Calculated properties

r²SCAN run on LuCu5S4 (P21/m) finished: enthalpy of formation = -0.70 eV per atom
r2SCAN+rVV10 run on CsScBr3 (P63/mmc) finished: enthalpy of formation = -1.95 eV per atom
r2SCAN+U run on KFe2OF5 (P4/mmm) finished: enthalpy of formation = -2.54 eV per atom
r2SCAN+U run on Pb2MnTeO6 (C2/m) finished: enthalpy of formation = -1.50 eV per atom
r²SCAN run on Li4CaEuPb2 (P4/mmm) finished: enthalpy of formation = -0.51 eV per atom
r2SCAN+rVV10 run on silver hexachloroplatinate (R-3) finished: enthalpy of formation = -0.72 eV per atom [measured: Ag2PtCl6 (Fm-3m): formation enthalpy -527 kJ/mol (single crystal, 298 K)]
r2SCAN+rVV10 run on Cs3BP2 (Immm) finished: enthalpy of formation = -0.57 eV per atom
r2SCAN+rVV10 run on Rb3TaS4 (I-43m) finished: enthalpy of formation = -1.45 eV per atom
r²SCAN run on AgSbF8 (C2/m) finished: enthalpy of formation = -1.88 eV per atom
r2SCAN+D3 run on β-yttrium fluorosulfide finished: enthalpy of formation = -3.33 eV per atom
r²SCAN run on U9B2N9 (Cmmm), no spin finished: enthalpy of formation = -1.28 eV per atom
r²SCAN run on YFeSnH (P4/nmm) finished: enthalpy of formation = -0.44 eV per atom
r²SCAN run on Be3Nb2S6 (Pm) finished: enthalpy of formation = -1.19 eV per atom
r2SCAN+rVV10 run on Na2WBr6 (R-3) finished: enthalpy of formation = -1.08 eV per atom
r²SCAN run on CaFe2Se4 (I422) finished: enthalpy of formation = -0.89 eV per atom
r²SCAN run on KCaSb (Pnma), no spin finished: enthalpy of formation = -0.99 eV per atom
r2SCAN+rVV10 run on calcium perchlorate (C2/c) finished: enthalpy of formation = -0.72 eV per atom [measured: Ca(ClO4)2 (Pbca): formation enthalpy -176.09 kcal/mol (298 K)]
HSE06 run on B2O3 (Cm) finished: enthalpy of formation = -2.45 eV per atom [measured: B2O3 (phase not stated): formation enthalpy -306.1 kcal/mol (298 K)]
r2SCAN+rVV10 run on NiCrO3 (R-3) finished: enthalpy of formation = -1.81 eV per atom
r²SCAN run on W2Co3Ni3 (P63/mmc) finished: enthalpy of formation = 0.10 eV per atom
PBEsol run on BiPtSe (P213) finished: enthalpy of formation = -0.36 eV per atom
r2SCAN+rVV10 run on technetium tribromide (P-62m) finished: enthalpy of formation = -0.49 eV per atom
r²SCAN run on Cs5Pb6O9 (C2/m) finished: enthalpy of formation = -1.28 eV per atom
r²SCAN run on UON (Pnma) finished: enthalpy of formation = -2.43 eV per atom